Calculated properties

Crystal	Symmetry	System	Method	Remark	Result
gas-phase reaction Pt(MeCp)HMe2 → Pt(MeCp)Me + CH4	-	-	transition-state theory on CCSD(T)//PBE0-D3(BJ)	not checked against measurements; the saddle lies below the separated products; a ground state's spin is unsure	common logarithm of the unimolecular rate coefficient in the high-pressure limit (s⁻¹), 200 °C 5.1; common logarithm of the unimolecular rate coefficient in the high-pressure limit (s⁻¹), 300 °C 6.6; common logarithm of the unimolecular rate coefficient in the high-pressure limit (s⁻¹), 400 °C 7.6
Mo vacancy near the interface of h-BN on monolayer MoS2	-	3.1 Å into the monolayer MoS2 from interface 2, at a site bonded to 6 S, Fermi level at the VBM of monolayer MoS2, against bcc Mo	HSE06+D3(BJ)	one site in one model; the carrier is trapped on other atoms nearby; not converged with the cell's size; a hybrid's energy for a metal is a doubtful reference; not checked against measurements	E_form(q = +1) 7.83 eV; E_form(q = -3) 13.04 eV
m-ZrO2	-	complex of C on the O site and H at an interstitial site, C1-symmetric defect at the 3-fold O site, q = +3	RPBE at r2SCAN's lattice	-	bond length r(C–H) in the defect centre 1.093 angstrom
clean GaAs (110)	-	reaction Zn(CH3)2(g) → ZnCH3* + CH3* (dissociative adsorption; ZnCH3 goes to the As atom and CH3 to the Ga atom) at two top atoms that surface each other across a trough (bare Ga and bare As), slab model with a 1.35 nm² lateral cell	HSE06-D3(BJ)//r2SCAN+rVV10	r2SCAN+rVV10 missed its lab check on barriers	activation energy from the adsorbed state 0.03 eV; transition state energy with respect to the isolated reactants -0.79 eV; reverse activation barrier Ea(rev) 0.26 eV; energetic span of the reaction path (largest rise from any state to a later one) 0.03 eV
amorphous multicomponent oxide with In, Ga and Zn cations in a mole ratio of 1:1:2	-	O atom (bonded to 1 In and 3 Zn; 2.80 Å from the defect) at interstitial H (charge -1; as H on metal; nearest metals Zn at 1.8 Å, In at 1.9 Å, Zn at 2.9 Å, Ga at 3.0 Å and Zn at 3.2 Å)	DFT-r2SCAN	not checked against measurements; a learned potential made the glass; usually not the lowest form at this charge; without the cell's charged background, about 0.2 eV higher per unit of positive charge; with the core hole its sign may differ	initial-state oxygen 1s core-electron binding energy minus its mean value in the film without defects -0.34 eV; initial-state O 1s core-level binding energy shift relative to the same atom in the defect-free structure -0.21 eV
amorphous-phase Hf2Si2O5N2	-	reaction Si-O + HF → Si-F + H-O of one molecule with one Si-O bond, at one representative 1.68 Å bond, attacked Si coordinated to 2 O and 2 N, leaving O coordinated to 1 Si and 2 Hf at 92° and 127° to that bond	PBE0-D3(BJ) on r2SCAN+rVV10 geometries	the same calculation in r2SCAN+rVV10 missed its lab check on reaction energies; a learned potential made the glass; other bonds change too; the search is unsure in glasses with a metal; the attacked bond doesn't fully break	energy change on reaction, starting from the free gas and the gas-free glass (negative when favoured) -0.10 eV
amorphous Si3N4 with surface densities of 4.3 NH2 and 4.3 NH per nm²	-	reaction N-H* + Hf(OtBu)4 → N-Hf(OtBu)3* + tBuOH (Hf(OtBu)4 = tetrakis(tert-butoxo)hafnium), 2.33 nm² of surface per supercell	r2SCAN+rVV10	one patch of a glass that a learned potential made; the slab has a lower form	dTS(H–O) of the bond formed in the reaction 1.25 angstrom; dTS(Hf–N) of the bond formed in the reaction 2.27 angstrom; N–H separation at the saddle point for the bond that breaks 1.28 angstrom; Hf–O separation at the saddle point for the bond that breaks 2.29 angstrom; lower bound on the saddle-point imaginary frequency 944 1/cm; zero-point energy correction to the transition-state energy relative to the separated reactants 0.01 eV
InGaZnO4 with an amorphous structure	-	O atom (bonded to 2 In and 1 Ga; 3.59 Å from the defect) at an O vacancy (charge +2; the missing O was bonded to 2 In and 2 Zn; nearest metals Zn at 2.2 Å, In at 2.3 Å, In at 2.4 Å, Zn at 2.5 Å and Zn at 3.4 Å)	HSE06 on r2SCAN geometries	such values missed their lab check; a learned potential made the glass	¹⁷O quadrupolar coupling constant C_Q 4.76 MHz
Nb4N3	I4/mmm	Ru hopping between interstitial positions	DFT-r2SCAN	-	Bader atomic charge of ruthenium in the transition-state configuration -0.36 e; transition-state ruthenium magnetic moment 0.0 Bohr magnetons; transition-state relaxation volume 27.3 Å^3; shortest Ru-N interatomic distance at the saddle point 1.96 angstrom; shortest Ru-Nb interatomic distance at the saddle point 2.16 angstrom
amorphous-phase Y2Si2O7	-	reaction Y-O + HF → Y-F + H-O of one molecule with one Y-O bond, site: one bond selected for low TS energy, length: 2.41 Å, attacked Y neighbours: 8 O, leaving O neighbours: 1 Si + 3 Y, angles to the bond at O: 96°, 101°, 151°	r2SCAN+rVV10	a learned potential made the glass; other bonds change too; the molecule falls apart with no barrier; the attacked bond doesn't fully break	ZPE correction to the reaction energy (from the gas-phase molecule and pristine glass) 0.11 eV
titanium–rhenium neutral-atom pair in isolation	-	lowest-energy electronic solution found, vs. two non-interacting atoms	scalar-relativistic PBE0	not checked against measurements; lacks spin-orbit coupling, which matters here	pair potential V(r) at r = 1.6 Å 0.800 eV; pair potential V(r) at r = 1.8 Å -2.030 eV; pair potential V(r) at r = 2 Å -2.520 eV
Chevrel-phase Mo6AgSe8	-	structure optimized with r2SCAN	DFT-r2SCAN	-	G/A (ballistic) across (0001) 0.197 ×10¹⁵ S/m²; G/A (ballistic) across (10-10) 0.192 ×10¹⁵ S/m²; G/A (ballistic) across (11-20) 0.188 ×10¹⁵ S/m²; G/A (ballistic) across (10-11) 0.189 ×10¹⁵ S/m²
aqueous-phase [Ru(C3H2O4)(OH)(H2O)3]	-	octahedral, doublet, ligand bound by 2 carboxyl O; ligand, in any protonation state: malonate	B3LYP-D4/C-PCM with no outer waters	-	largest harmonic wavenumber 3807 1/cm
gas-phase dissociative ionization e⁻ + SiMe3(O2CH) → SiMe3⁺ + O2CH + 2 e⁻	-	-	PBE0-D3(BJ)//ωB97X-D3(BJ)	not checked against measurements	thermodynamic threshold energy at 0 K 11.33 eV
amorphous In-Zn oxide (In:Zn = 1:1)	-	O atom (bonded to 4 In at 2.16 to 2.22 Å), defect-free, quenched sample 1	DFT-r2SCAN	such values missed their lab check; a learned potential made the glass	¹⁷O quadrupolar coupling constant C_Q -0.88 MHz; EFG asymmetry parameter η 0.85
gas-phase reaction SiH3(NEt2) + H2O → SiH2(NEt2)(OH) + H2	-	-	transition-state theory on ωB97M-V//PBE0-D3(BJ)	not checked against measurements; the barrier from the reactants' complex may be much higher	log10 of the reaction frequency per molecule (s⁻¹) in 100 Pa of co-reactant at 200 °C -12.2; log10 of the reaction frequency per molecule (s⁻¹) in 100 Pa of co-reactant at 300 °C -9.8; log10 of the reaction frequency per molecule (s⁻¹) in 100 Pa of co-reactant at 400 °C -8.0